gaseous GaBr3(SMe2), name: tribromo(dimethyl sulfide)gallium by ωB97X-D3(BJ) → widest Br–Ga–S angle 103 deg